Calculated properties

near-interface Si_C defect in SiO2/4H-SiC(1-100), in 4H-SiC, 5.6 Å from interface 2, site coordinated by 4 Si by DFT-r2SCAN (remark: one site in one model; the same calculation in HSE06 missed its lab check) → defect level (+1/0) above EV of 4H-SiC 0.12 eV